According to r2SCAN ΔSCF on r2SCAN+rVV10 geometries, an N atom (bonded to 2 C and Ta, and to Si of the surface; N-C 1.48 Å, N-Ta 2.47 Å, N-surface Si 1.89 Å) of intact adsorbed Ta(NMe2)5 on bare (100)-oriented silicon surface with asymmetric dimers in a primitive (2×2) pattern (surface concentration Γ = 0.85 nm⁻²) (remark: not checked against measurements; partly dissociated, with a bond stretched by over 18%; at best metastable, as a reacted form is lower) has a core-level N 1s binding-energy shift (relative to N bonded to 2 C and Ta in gaseous Ta(NMe2)5, 1.44, 1.45 and 2.03 Å from its heavy neighbours) of 1.97 eV, an initial-state part of the N 1s shift (relative to N bonded to 2 C and Ta in gaseous Ta(NMe2)5, 1.44, 1.45 and 2.03 Å from its heavy neighbours) of 3.57 eV and a final-state (screening) part of the N 1s shift (relative to N bonded to 2 C and Ta in gaseous Ta(NMe2)5, 1.44, 1.45 and 2.03 Å from its heavy neighbours) of -1.60 eV.
According to PBEsol ΔSCF on r2SCAN geometries, B on Al's site in wurtzite AlN (P63mc) (charge 0, atom: N with 4 Al at 1.87 to 1.88 Å, 3.1 Å from the defect) (remark: such values missed their lab check) has a N 1s binding energy shift with respect to the pristine bulk of -0.13 eV.
According to r2SCAN ΔSCF on r2SCAN+rVV10 geometries, an N atom (bonded to N and C, and to Al of the surface) of intact adsorbed benzotriazole on clean (110) surface of NiAl (surface concentration Γ = 1.08 nm⁻²) (remark: not checked against measurements) has a core-level N 1s binding-energy shift (relative to N bonded to N and C in gaseous benzotriazole, after adding the adsorbate-free surface's work function) of -0.83 eV, an initial-state part of the N 1s shift (relative to N bonded to N and C in gaseous benzotriazole, after adding the adsorbate-free surface's work function) of 2.54 eV and a final-state (screening) part of the N 1s shift (relative to N bonded to N and C in gaseous benzotriazole, after adding the adsorbate-free surface's work function) of -3.37 eV.
According to RPBE ΔSCF on r2SCAN+rVV10 geometries, an N atom (in C2H6N; bonded to 2 C, and to Si of the surface) of reacted Sn(NMe2)4 (split into C2H6NSn (on Si and Ti), 2 × C2H6N (on Ti) and C2H6N (on Si)) on clean (001)-oriented C54 TiSi2 surface (surface concentration Γ = 0.64 nm⁻²) (remark: not checked against measurements; the thin slab distorts; the surface is metastable, as it has a lower form; other products may be lower) has a vacuum-referenced N 1s binding-energy shift (using the adsorbate-free surface work function) relative to N bonded to 2 C and Sn in gaseous Sn(NMe2)4 of -1.15 eV.